Computed values

Compound & Space group & System & Theory & Result \\
\hline
NiAg$_{8}$ & I4/mmm, tetragonal & - & r2SCAN & lowest optical-branch frequency at the BZ center (negative for an imaginary mode) 82.41 1/cm \\
V$_{6}$PtAl & Pm-3, cubic & - & PBEsol & lowest optical-branch frequency at the BZ center (negative for an imaginary mode) 147.8 1/cm \\
V$_{5}$Mo & C2/m, monoclinic & - & PET-OMat-S (machine-learned potential) & lowest optical-branch frequency at the BZ center (negative for an imaginary mode) 167.2 1/cm \\
Mg$_{3}$SiO & Pm-3m, cubic & - & WC & lowest optical-branch frequency at the BZ center (negative for an imaginary mode) 169.7 1/cm \\
Co$_{3}$Si & P6$_{3}$/mmc, hexagonal & +2% (10-10) biaxial strain & r2SCAN & lowest optical-branch frequency at the BZ center (negative for an imaginary mode) 33.97 1/cm \\
K$_{2}$NbBiO$_{6}$ & Fm-3m, cubic & - & r2SCAN & lowest optical-branch frequency at the BZ center (negative for an imaginary mode) 94.80 1/cm; direction-averaged lattice contribution to the thermal conductivity at room temperature 9.240 W m-1 K-1; isotropic average of the lattice thermal conductivity tensor at room temperature in the absence of isotopic disorder 9.277 W m-1 K-1 \\
La$_{3}$Ga$_{2}$ & I4/mmm, tetragonal & at the lattice parameters of La$_{3}$Cd$_{2}$ & PBEsol & lowest optical-branch frequency at the BZ center (negative for an imaginary mode) 41.60 1/cm \\
rutile tin(IV) oxide & - & - & HSE06 & lowest optical-branch frequency at the BZ center (negative for an imaginary mode) 129.2 1/cm \\